First-principles data

Q: What does CCSD(T)//ωB97X-D3(BJ) give for dissociative electron capture by GeCl2(NH2)2 in the gas phase giving GeCl2(NH2) + NH2⁻ (remark: not checked against measurements)?
A: The thermochemical threshold E_th(0 K) is 3.00 eV.

Q: What does PBE0-D3(BJ)//ωB97X-D3(BJ) give for the gas-phase dissociative electron attachment e⁻ + InF3(OMe2) → InF3⁻ + Me2O (remark: not checked against measurements)?
A: The thermochemical threshold E_th(0 K) is -1.38 eV.

Q: What does r2SCAN-D4//ωB97X-D3(BJ) give for the gas-phase dissociative electron attachment e⁻ + hmds → (CH3)2SiNSi(CH3)3 + CH3⁻ (parent molecule: bis(trimethylsilyl)aminyl radical) (remark: not checked against measurements)?
A: The thermochemical threshold E_th(0 K) is 1.71 eV.

Task: estimate the B2GP-PLYP-D3(BJ)//ωB97X-D3(BJ) result for the gas-phase ion-pair formation e⁻ + SnH2Ph → SnH2⁺ (as loosely held pieces) + Ph⁻ + e⁻ (remark: not checked against measurements).
Answer: thermochemical threshold E_th(0 K) 8.79 eV

Q: What does ωB97M-V//ωB97X-D3(BJ) give for the gas-phase ion-pair formation e⁻ + SiMe2(NHtBu) → SiMe(NHtBu)⁺ + CH3⁻ + e⁻ (remark: not checked against measurements)?
A: The thermochemical threshold E_th(0 K) is 9.38 eV.

Q: What does r2SCAN-D4//ωB97X-D3(BJ) give for the gas-phase dissociative ionization e⁻ + AlMe2(OH2) → AlMe2⁺ + H2O + 2 e⁻ (remark: not checked against measurements)?
A: The thermochemical threshold E_th(0 K) is 6.82 eV.

Q: What does B2GP-PLYP-D3(BJ)//ωB97X-D3(BJ) give for the gas-phase dissociative ionization e⁻ + GeH2F → GeH2⁺ (as loosely held pieces) + F + 2 e⁻ (remark: not checked against measurements)?
A: The thermochemical threshold E_th(0 K) is 12.98 eV.

Task: estimate the B2GP-PLYP-D3(BJ)//ωB97X-D3(BJ) result for the gas-phase ion-pair formation e⁻ + Ti(NHMe)4 → Ti(NHMe)3⁺ + NHMe⁻ + e⁻ (remark: not checked against measurements).
Answer: thermochemical threshold E_th(0 K) 8.90 eV

Q: What does r2SCAN-D4//ωB97X-D3(BJ) give for dissociative electron attachment to gas-phase PdF3 yielding PdF2⁻ + F (remark: not checked against measurements)?
A: The thermochemical threshold E_th(0 K) is -0.72 eV.

Task: estimate the CCSD(T)//ωB97X-D3(BJ) result for the dissociative (e,2e) reaction of gas-phase IrCl3Br leading to neutral IrCl2Br and the Cl⁺ ion (remark: not checked against measurements; a ground state's spin is unsure).
Answer: thermochemical threshold E_th(0 K) 15.00 eV

Task: estimate the ωB97M-V//ωB97X-D3(BJ) result for the gas-phase ion-pair formation e⁻ + Zr(NHMe)(OMe)3 → Zr(OMe)3⁺ + NHMe⁻ + e⁻ (remark: not checked against measurements).
Answer: thermochemical threshold E_th(0 K) 9.35 eV

Task: estimate the PBE0-D3(BJ)//ωB97X-D3(BJ) result for ion-pair production in the gas phase (e + CF3OCF=CF2 → CF2OCFCF2⁺ + F⁻ + e) (parent molecule: perfluoro(methyl vinyl ether)) (remark: not checked against measurements).
Answer: thermochemical threshold E_th(0 K) 10.03 eV

Task: estimate the r2SCAN-D4//ωB97X-D3(BJ) result for dissociative electron capture by RuCl3(OH) in the gas phase giving RuCl3 + OH⁻ (remark: not checked against measurements).
Answer: thermochemical threshold E_th(0 K) 1.03 eV

Q: What does CCSD(T)//ωB97X-D3(BJ) give for dissociative ionization of gas-phase SiOF by electron impact to give SiF⁺ + O + 2e⁻ (remark: not checked against measurements)?
A: The thermochemical threshold E_th(0 K) is 12.98 eV.

Q: What does r2SCAN-D4//ωB97X-D3(BJ) give for the gas-phase dissociative ionization e⁻ + GeHMe → GeH + CH3⁺ + 2 e⁻ (remark: not checked against measurements)?
A: The thermochemical threshold E_th(0 K) is 12.66 eV.

Q: What does CCSD(T)//ωB97X-D3(BJ) give for the gas-phase dissociative ionization e⁻ + AlCpH → AlCp + H⁺ + 2 e⁻ (remark: not checked against measurements)?
A: The thermochemical threshold E_th(0 K) is 14.73 eV.